Formula, Symmetry, System, Method, Remark, Final-state component of the F 1s CLS (vs. F_O with q = +1) [eV]
alpha-quartz SiO2, P3221, "F on O's site next to a vacancy of Si, charge +1, atom: F with 1 Si at 1.58 Å, part of the defect", r2SCAN ΔSCF, "such values missed their lab check, which had only other elements", 0.28